Computed values

| formula | symmetry | functional | remark | result |
|---|---|---|---|---|
| C₆H₄CrErNO₆ | P2₁2₁2₁, no. 19 | DFT-HSE06 | 4f levels left out | calculated minimum direct energy gap 3.68 eV |
| Zr₂Rh₃In intermetallic | P3̄m1, no. 164 | DFT-r2SCAN | - | unscreened Drude plasma energy 3.31 eV; lowest bare plasma energy over all polarisations 3.26 eV; lowest plasmon energy 13.24 eV; solar absorptivity of the opaque material 49 %; visible light transmittance of a 10 nm film 31 %; width of the photon-energy range with hyperbolic dispersion 0.00 eV |
| TaNi₂Te₃ (tantalum nickel telluride) | P2₁/m, no. 11 | r2SCAN+rVV10 | metallic, and in good metals electrons carry most of the heat | B/G 1.89; speed of longitudinal sound waves 2.78 km/s; shear-wave speed cs 1.55 km/s; Debye sound velocity vD 1.73 km/s; Debye temperature θD 181 K; minimum lattice thermal conductivity 0.41 W/(m·K) |
| Ca3Pt | Cmcm | r2SCAN+rVV10 | - | reflectivity for light of wavelength 450 nm 49 %; reflectivity for light of wavelength 550 nm 62 %; reflectivity for light of wavelength 633 nm 65 %; reflectivity for light of wavelength 650 nm 66 % |